According to DFT-LDA, the (101) α-Pt₂Si surface (slab thickness = 9.9 Å) (remark: doubtful: it includes the strain energy of another functional's geometry) has a surface energy σ of 1.58 J/m².
According to PET-OMat-S (machine-learned potential), the (110) B2 CoGa surface [#221] (slab thickness = 8.2 Å) has a surface energy σ of 1.34 J/m².